Calculated properties

trigonal Si₃CGe₂ (P3m1) by PET-MAD-S 1.6 (machine-learned potential) → cell volume per atom 17 A^3/atom
chalcopyrite CdGeAs₂ by DFT-LDA (remark: doubtful: it includes the strain energy of another functional's geometry) → formation energy from the elements 0.0 eV/atom; vs measured: formation enthalpy -64.8 kJ/mol